{"compound": "D019 WCo3", "space_group": "P63/mmc", "system": "-3% biaxial strain in the (10-10) plane", "method": "r2SCAN meta-GGA", "lowest zone-center optical phonon frequency (negative if imaginary) [1/cm]": 102.8}
{"compound": "La4Se5S", "space_group": "P-1", "method": "r2SCAN meta-GGA", "E_f [eV atom⁻¹]": -2.3}
{"compound": "Janus SnSSe", "space_group": "P3m1", "system": "+1% uniaxial deformation along [11-20]", "method": "DFT-LDA", "elastic strain energy [meV per atom]": 0.672, "uniaxial normal stress (compression negative) [GPa]": 1.004}
{"compound": "ScAu2Sb", "space_group": "I4/mmm", "method": "rev-vdW-DF2", "DOS near EF (about ±0.2 eV) [states/eV per atom]": 0.403, "mean Fermi velocity ⟨vF⟩ [10⁵ m/s]": 7.279}